{"formula": "hydroxylated (101) surface of α-cristobalite SiO2, 4.9 OH nm⁻², all single silanols", "case": "reaction O-WCl4* + Si2H6 → O-WHCl3* + SiH2(SiH3)Cl (ligand swap with a co-reactant; following O-H* + WCl5 → O-WCl4* + HCl; the grafted W is bonded to one O and one OH of the surface), 1.63 nm² cell", "xc": "rev-vdW-DF2//r2SCAN+rVV10", "remark": "not checked against measurements; the reference surface relaxed to a lower form", "ΔE_ads before reaction (negative if bound) [eV]": -0.33, "reaction energy after desorption of the gaseous product, relative to the separated reactants [eV]": 0.40, "energy change from the separated reactants to the separated products, at the energetically preferred site found [eV]": 0.36, "reaction energy ΔE, separated reactants → adsorbed products (before desorption) [eV]": -0.10, "energy of desorption of the gaseous product [eV]": 0.50}
{"formula": "CH3C(CH2)(CH3)NH2* dissociation to CH3C(CH)(CH3)NH2* + H* at the (110) surface of tungsten", "xc": "harmonic transition-state theory on r2SCAN+rVV10//rev-vdW-DF2", "remark": "the same calculation in rev-vdW-DF2 missed its lab check on barriers", "200 °C forward rate constant, log10(k/s⁻¹)": 9.6, "300 °C forward rate constant, log10(k/s⁻¹)": 10.2, "400 °C forward rate constant, log10(k/s⁻¹)": 10.7, "log₁₀(k_−1/s⁻¹), reverse step, per site with θ = 1 for each reacting adsorbate, T = 300 °C": 1.3}
{"formula": "gaseous RuO(CH3O)F3", "xc": "PW6B95-D3(BJ)//ωB97X-D3(BJ)", "E(triplet) − E(singlet) [kJ mol⁻¹]": 26.8}
{"formula": "YAG (Y3Al5O12)", "case": "Br-on-O substitution (Br_O)", "xc": "G0W0@r2SCAN + r2SCAN relaxation energies", "remark": "a charge may not be stable; an unsure finite-size correction; the carriers may be the host's own; the host's gap may be too narrow; not converged with the cell's size; not checked against measurements", "(4+/5+) defect level above the top of the valence band [eV]": 0.52}
{"formula": "Si0.5Ge0.5(100), with OH on each dimer's Si and H on its Ge, on alternate sides of the row", "case": "band of the bend of OH bonded to Si (mixed with the Si-O stretch of OH bonded to Si; motion of the slab's own bonds; 2 modes per cell) at the reacting site after the step O-H* + SiMe3(NMe2) → O-SiMe3* + HNMe2, 1.2 nm² cell", "xc": "rev-vdW-DF2", "remark": "not checked against measurements; one random arrangement of the alloy; the product may have lower forms", "IR intensity per cell from the dynamic dipole normal to the surface [km/mol]": 13}
{"formula": "wurtzite AlN", "case": "Au-on-Al substitution (Au_Al), charge +1, spin 3/2, about C3v symmetry, nucleus: N with 4 Al at 1.89 to 1.93 Å, 3.07 Å from the atom with the most spin", "xc": "HSE06", "Np↑ − Np↓ in the atom's PAW sphere [electrons]": 0.024}
{"formula": "the aqueous cleavage of the Si-Si bond of SiH3-SiH3 (a cluster model of silicon) by OH⁻", "case": "1 further explicit water, etchant at 1 mol/L, associative path", "xc": "DLPNO-CCSD(T)/CBS//B3LYP-D4 plus ωB97M-V/SMD solvation", "remark": "this method missed its lab check; the change with temperature is unreliable; with so few waters the barrier may be far off", "log10 of the reaction rate per bond in 1/s from the Eyring equation at 80 °C with 1 M etchant": 5.8}
{"formula": "amorphous In-Zn-O with In:Zn = 1:5", "case": "Zn atom (bonded to 4 O; to 5 O without the defect; 2.31 Å from the defect) at an O vacancy (charge 0; the missing O was bonded to 2 In and 2 Zn; nearest metals Zn at 1.7 Å, In at 1.9 Å, In at 2.3 Å, Zn at 2.3 Å and Zn at 2.9 Å)", "xc": "r²SCAN", "remark": "such values missed their lab check; a learned potential made the glass; it may ionize in a larger cell", "zinc-67 quadrupolar coupling C_Q [MHz]": 13.8, "quadrupolar asymmetry parameter ηQ": 0.30}
{"formula": "atomic N adsorbed on Cu(100), with half a layer of Cl in fourfold hollows (c(2×2))", "case": "coverage 0.99 per nm²", "xc": "vdW-DF2", "remark": "not checked against measurements", "adsorption energy (negative if bound) [eV]": -3.07, "Ead referenced to 0.5 N2 [eV]": 2.05}
{"formula": "am-Al2O3 with a surface OH concentration of 7.2 per nm²", "case": "C atom (bonded to N and 2 C; one of 2 alike) of intact adsorbed benzotriazole, coverage 0.90 per nm²", "xc": "PBEsol ΔSCF on r2SCAN+rVV10 geometries", "remark": "not checked against measurements; one small patch, and a learned potential made the glass; the surface is metastable, as it has a lower form", "core-level C 1s binding-energy shift (relative to C bonded to N and 2 C in gaseous benzotriazole, a mean over 2 such atoms) [eV]": -0.22}
{"formula": "β-Si3N4", "sg": "P63/m", "case": "B on Si's site next to C on Si's site, net spin 0 μB at charge -1 and 1 μB at charge -2", "xc": "HSE06", "remark": "the pair isn't bound at some charges; such energies were too low in their lab check", "vertical optical transition energy for electron ionization at q = -2 [eV]": 2.60, "vertical PL energy, valence band hole captured by the defect at q = -2 [eV]": 3.17}
{"formula": "am-InGaZnO4 with a surface OH concentration of 6.9 per nm²", "case": "C atom (bonded to 3 H and C; one of 2 alike) of intact adsorbed ZnEt2, coverage 0.43 per nm²", "xc": "HSE06 ΔSCF on r2SCAN+rVV10 geometries", "remark": "not checked against measurements; one small patch, and a learned potential made the glass; the surface is metastable, as it has a lower form", "carbon 1s binding-energy shift relative to gas-phase Zn(C2H5)2 C bonded to 3 H and C [eV]": -1.24}
{"formula": "C", "sg": "Fd-3m", "case": "Mg on C's site next to N on C's site, charge +1, spin 1, about C3v symmetry, nucleus: C with 4 C at 1.48 to 1.55 Å, 1.48 Å from the atom with the most spin, mean of 3 alike", "xc": "r2SCAN on HSE06 geometries", "atomic spin population (Voronoi partitioning) [electrons]": 0.002}
{"formula": "SiI2 adsorbed on a silicon-terminated Mo3Si(110) slab precovered with 4.4 chlorine atoms per nm²", "case": "1.35 nm² cell", "xc": "RPBE//rev-vdW-DF2", "remark": "the same calculation in rev-vdW-DF2 missed its lab check on clean surfaces; an adsorbed state may be short-lived", "ΔE_ads relative to the clean surface (positive = weaker adsorption) [eV]": 0.06}
{"formula": "adsorbate-free bixbyite In2O3(111)", "case": "etch step Cl2(g) → Cl (on 1 In and 1 O) + Cl (on 2 In), with the surface's In-O parted (Cl2 breaking its Cl-Cl bond), 1.78 nm² cell", "xc": "r2SCAN+rVV10", "remark": "charges from the smooth valence density", "Bader effective charge of the reacting In atom at the reaction's saddle point [e]": 1.91, "Bader effective charge of the reacting O atom at the reaction's saddle point [e]": -1.24}
{"formula": "amorphous indium gallium zinc oxide with an atomic ratio of In:Ga:Zn = 2:1:2", "case": "O atom (bonded to 2 In and 2 Zn; 3.53 Å from the defect) at an O vacancy holding one H (charge +1; as H on metal; the missing O was bonded to 2 Ga and 1 Zn; nearest metals Ga at 1.7 Å, Zn at 2.1 Å, Ga at 2.8 Å, Zn at 2.9 Å and In at 3.4 Å)", "xc": "LAK on r2SCAN geometries", "remark": "such values missed their lab check; a learned potential made the glass; includes a lasting rearrangement of the glass", "C_Q (e²qQ/h) of ¹⁷O [MHz]": 3.81}
{"formula": "PtAl2", "sg": "Fm-3m", "case": "interstitial N, most stable site, N taken from N2 gas", "xc": "PBEsol on rescaled r2SCAN geometries", "remark": "not checked against measurements; the lowest interstitial has a host atom off its site, which may take a high barrier to reach; in the undisturbed crystal it would dissolve less, bind to vacancies much more strongly and perhaps move faster", "solution energy without ZPE correction [eV]": 0.23, "solution energy including r2SCAN zero-point energy [eV]": 0.24}
{"formula": "fragmentation of surface-bound Al(CH3CH(CH2)CH3)Cl2 into AlCl2 and CH3CH(CH2)CH3 adsorbates on the aluminum-terminated (100) facet of NiAl", "xc": "r2SCAN+rVV10//rev-vdW-DF2", "remark": "the same calculation in rev-vdW-DF2 missed its lab check; the barrier may be far too high, as the top wasn't joined to the reactant; no saddle, as the path falls straight to the products", "maximum energy along the proposed reaction path, relative to the adsorbed reactant [eV]": 0.64, "highest energy on the proposed pathway, relative to the vapour-phase reactant [eV]": -2.24}
{"formula": "the gas-phase ligand exchange WHCl4 + SiH4 → WH2Cl3 + SiH3Cl", "xc": "ωB97X-D3(BJ)", "length of the newly formed Si–Cl bond in the second product [Å]": 2.05, "Mayer bond order of the second product's new silicon–chlorine bond": 1.13, "partial atomic charge of silicon in the second product (Hirshfeld method) [e]": 0.34}
{"formula": "rutile SnO2", "sg": "P42/mnm", "case": "interstitial He, in the lowest form on its migration path", "xc": "r²SCAN", "remark": "not checked against measurements", "relaxation volume in charge state 0 [Å^3]": 2.5}
{"formula": "the reaction Si3H8* → SiH3SiH2SiH2* + H* on Si-terminated PtSi(011) (axes b < a < c) precovered with 6.3 Cl per nm²", "case": "1.58 nm² cell", "xc": "optB88-vdW//rev-vdW-DF2", "remark": "the same calculation in rev-vdW-DF2 missed its lab check on clean surfaces' barriers; the surface itself rearranges", "Ea from the adsorbed reactant [eV]": 0.92, "reverse activation barrier from the separately adsorbed products [eV]": 0.51, "energy of the activated complex relative to the reactant in the gas phase [eV]": 0.40}
{"formula": "amorphous In-Ga-O with In:Ga = 1:5", "case": "O atom (bonded to 3 Ga; 3.73 Å from the defect) at an O vacancy with one H 2.2 Å away (charge -1; as H on metal; the missing O was bonded to 3 Ga; the metals nearest to the vacant site are Ga at 1.5 Å, Ga at 1.6 Å, Ga at 2.2 Å, In at 3.2 Å and Ga at 3.4 Å)", "xc": "r²SCAN", "remark": "not checked against measurements; a learned potential made the glass; metals trap two of the electrons, and in HSE06 such forms are almost never as stable as charge +1; without the cell's charged background, about 0.2 eV higher per unit of positive charge; with the core hole its sign may differ", "initial-state ΔBE(O 1s) vs. the O mean in the defect-free film [eV]": -0.71, "O 1s binding energy shift in the initial-state approximation, relative to the same atom without the defect [eV]": -0.15}
{"formula": "monoclinic ZrO2", "sg": "P21/c", "case": "Y on Zr's site next to interstitial F, charge -2, atom: O with 2 Zr at 2.01 to 2.11 Å, 1 Y at 2.27 Å, 1 F at 2.35 Å and 1 O at 2.44 Å, 2.3 Å from the defect", "xc": "HSE06 ΔSCF on r2SCAN geometries", "remark": "such values missed their lab check", "ΔEB(O 1s) relative to the same site in the perfect lattice [eV]": -0.96, "O 1s binding energy minus its site-averaged value in the defect-free lattice [eV]": -1.21}
{"formula": "one Zr atom on free-standing monolayer 1H-MoTe2 with O in place of one Te of the upper face", "xc": "r2SCAN+rVV10", "remark": "not checked against measurements; a trap on the path costs more to leave; from below, a trap on the path costs more to leave; assumes that the spin changes freely", "through-layer migration barrier for an atom landing on the upper face, relative to its landing site [eV]": 2.25, "penetration barrier from below, relative to the landing site [eV]": 0.38}
{"formula": "amorphous indium gallium zinc oxide with an atomic ratio of In:Ga:Zn = 1:1:4", "case": "O atom (bonded to 1 In and 3 Zn at 1.94 to 2.16 Å), defect-free, quenched sample 5", "xc": "LAK on r2SCAN geometries", "remark": "such values missed their lab check; a learned potential made the glass", "C_Q (e²qQ/h) of ¹⁷O [MHz]": 1.33}
{"formula": "reaction Hf(CH3O)(MeCp)(CH3)* → Hf(CH3O)(CH3)* + (MeCp)* on Hf/N-terminated HfN(100)", "xc": "r2SCAN+rVV10//rev-vdW-DF2", "remark": "this method puts whole depositions too far uphill", "reaction energy for separately adsorbed reactants and products [eV]": 0.60}
{"formula": "the reaction HCOOH* → COOH* + H* on Ru(0001) precovered with 1.9 (Cp) per nm²", "case": "1.59 nm² cell", "xc": "optB88-vdW//rev-vdW-DF2", "remark": "the same calculation in rev-vdW-DF2 missed its lab check on clean surfaces' barriers", "Ea from the adsorbed reactant [eV]": 0.30, "reverse activation barrier from the separately adsorbed products [eV]": 1.11}
{"formula": "amorphous In-Ga-Zn oxide (In:Ga:Zn = 10:1:1)", "case": "In atom (bonded to 6 O at 2.10 to 2.44 Å), defect-free, quenched sample 7", "xc": "r2SCAN with semicore states", "remark": "such values missed their lab check, which had only other elements; a learned potential made the glass; the sign means little, as η is near 1", "¹¹⁵In nuclear quadrupole coupling constant (C_Q) [MHz]": 154}
{"formula": "an O vacancy near the interface of orthorhombic Hf0.5Zr0.5O2(100) on amorphous Al2O3", "case": "0.8 Å into the orthorhombic Hf0.5Zr0.5O2 from interface 1, at a site bonded to 1 Al + 1 Hf + 1 Zr", "xc": "HSE06", "remark": "one site in one model; this method missed its lab check; includes rebonding", "vertical +2 → +1 transition level above the valence band maximum of orthorhombic Hf0.5Zr0.5O2 [eV]": 5.66, "Franck-Condon relaxation energy in charge state +1 after the vertical transition from +2 [eV]": 1.17, "vertical +1 → +2 transition level above the valence band maximum of orthorhombic Hf0.5Zr0.5O2 [eV]": 2.97, "Franck-Condon relaxation energy in charge state +2 after the vertical transition from +1 [eV]": 1.52, "configuration coordinate displacement ΔQ for the +2/+1 transition [amu^½ Å]": 4.3}
{"formula": "homogeneous gas reaction in which ReCl5 and BH3 swap ligands to yield ReHCl4 and BH2Cl", "xc": "PW6B95-D3(BJ)//ωB97X-D3(BJ) (ωB97X-V for some structures)", "remark": "not checked against measurements; strong spin-orbit coupling is left out", "ΔHTS (T = 298 K, triplet, step 1/2, rel. to separated reactants) [kJ mol⁻¹]": -10.1}
{"formula": "amorphous In-Ga-Zn oxide (In:Ga:Zn = 3:1:1)", "case": "O atom (bonded to 2 In and 2 Zn; 2.61 Å from the defect) at interstitial H (charge -1; as a hydroxyl; nearest metals Zn at 2.3 Å, In at 2.5 Å, Zn at 2.5 Å, In at 2.7 Å and In at 3.0 Å)", "xc": "HSE06 on r2SCAN geometries", "remark": "such values missed their lab check; a learned potential made the glass; metals trap two of the electrons, and in HSE06 such forms are almost never as stable as charge +1", "C_Q (e²qQ/h) of ¹⁷O [MHz]": 2.90}
{"formula": "bare (0001)-oriented rhenium surface", "case": "ordered monolayer of the amine C18H39N (R-NH2 → RNH2*, R = octadecyl), 5.08 molecules per nm², 1 per cell", "xc": "r2SCAN+rVV10 on rev-vdW-DF2 geometries", "remark": "not checked against measurements", "grafting energy per molecule from the vapour onto the ungrafted surface (favourable when negative) [eV]": -2.39, "surface work function prior to functionalisation [eV]": 5.16}